h-BN, complex formed by a Be-for-B substitution and a Be-for-B substitution (Be_B–Be_B), at the measured lattice, charge 0, spin 1, about C1 symmetry, nucleus: B with 3 N at 1.44 to 1.46 Å, 3.97 Å from the atom with the most spin by HSE06 (remark: in a test radical the isotropic part was over 25% off the all-electron value) → ¹¹B Fermi contact term A_iso -9.98 MHz, axial part b of the boron-11 hyperfine tensor (where A∥ = a + 2b) 1.66 MHz